First-principles data

We ran r²SCAN, with independent particles on CaIr2O9Sr3 in P-3m1 and found that its film extinction coefficient at 193 nm is 0.65 and its film refractive index at 193 nm is 2.34.
We ran r²SCAN, with independent particles on CPbTh2 in P63/mmc and found that its film extinction coefficient at 193 nm is 1.89, its film refractive index at 193 nm is 1.39 and its thickness giving an optical density (OD) of 3 at a wavelength of 193 nm is 58 nm.
We ran r²SCAN with the gap of HSE06, with independent particles on GdOCl in P4/nmm and found that its film extinction coefficient at 193 nm is 0.11 and its film refractive index at 193 nm is 2.53.
We ran r²SCAN, with independent particles on BaOSr2 in Fd-3m and found that its film extinction coefficient at 193 nm is 0.60 and its film refractive index at 193 nm is 0.92.
When PTeS3 in P21/m is calculated with r²SCAN+rVV10, with independent particles, the film extinction coefficient at 193 nm is 1.59 and the film refractive index at 193 nm is 1.75.
When Cu6Mn9O20 in Cm is calculated with r²SCAN+U with the gap of HSE06, with independent particles, the film extinction coefficient at 193 nm is 0.92 and the film refractive index at 193 nm is 1.90.
When Cr2O11Sb2 in R-3m is calculated with r²SCAN+U with the gap of HSE06, with independent particles, the film extinction coefficient at 193 nm is 1.10 and the film refractive index at 193 nm is 1.93.
When OSc2 in I41/amd is calculated with r²SCAN, with independent particles, the film extinction coefficient at 193 nm is 1.15 and the film refractive index at 193 nm is 1.14.
We ran r²SCAN, with independent particles on Ni7Ti in P4/mmm and found that its film extinction coefficient at 193 nm is 1.92 and its film refractive index at 193 nm is 1.00.
We ran r²SCAN, with independent particles on LiNb2Ta in Cmmm and found that its film extinction coefficient at 193 nm is 2.58, its film refractive index at 193 nm is 1.25 and its thickness giving an optical density (OD) of 3 at a wavelength of 193 nm is 43 nm.
When Gd2RhIr in Fm-3m is calculated with r²SCAN, with independent particles, the film extinction coefficient at 193 nm is 2.34, the film refractive index at 193 nm is 1.72 and the thickness giving an optical density (OD) of 3 at a wavelength of 193 nm is 46 nm.
When alpha-bismuth is calculated with r²SCAN+D4, with independent particles, the film extinction coefficient at 193 nm is 1.28 and the film refractive index at 193 nm is 0.93.